DFT results

Q: What does DFT-r2SCAN give for the (110) surface plane of TaW$_2$Mo (P4mm, no. 99) (t$_{film}$ = 9.0 Å)?
A: The average nearest-neighbor distance is 2.682 angstrom, the slab thickness between the outermost nuclei is 6.714 angstrom and the minimum distance between any two atoms is 2.644 angstrom.

Q: What does HSE12s give for the (110) surface plane of Zr$_5$Ru$_4$Ni (P4/mmm, no. 123) (t$_{film}$ = 6.8 Å) (remark: doubtful: it includes the strain energy of another functional's geometry)?
A: The surface energy σ is 2.25 J/m^2.